DFT results

AlMo5Nb4 [P4/mmm, #123] by HSE06 -> electronic DOS in a window of about ±0.2 eV centered on the Fermi energy 0.467 states/eV per atom
Mn3GeTe4 [I-42m] by PBEsol (remark: not the ground state) -> electronic DOS in a window of about ±0.2 eV centered on the Fermi energy 0.850 states/eV per atom, spin polarization ratio near the Fermi energy -52.51 %, maximum spin magnetic moment on a single atom 4.184 μ_B
CO5PuRb [P63/mmc, #194] by r²SCAN (remark: doubtful) -> bulk modulus K 35 GPa
KS2Sc [P63/mmc, #194] by MACE-MPA-0 (machine-learned potential) -> G_VRH 28.73 GPa, VRH-averaged elastic modulus E 71.82 GPa, c11 91.13 GPa, c12 31.78 GPa, c13 23.74 GPa, c33 89.91 GPa
Co3Ni4Ru [P4/mmm, #123] by r²SCAN -> electronic DOS in a window of about ±0.2 eV centered on the Fermi energy 0.861 states/eV per atom, spin polarization ratio near the Fermi energy -41.96 %, maximum spin magnetic moment on a single atom 1.993 μ_B
ordered Sc2Te0.75Se2.25 [C2, #5] by r²SCAN -> formation energy -1.8 eV/atom
Si2GeSn [Pmm2], +3% biaxial strain in the (001) plane by r²SCAN (remark: without LO-TO splitting) -> highest optical phonon frequency at Γ 421 cm^-1
AuRuTi4 [P4/mmm, #123], under uniaxial strain of +3.6% in the [001] direction by r²SCAN -> ⟨ε⊥⟩ -1.100 %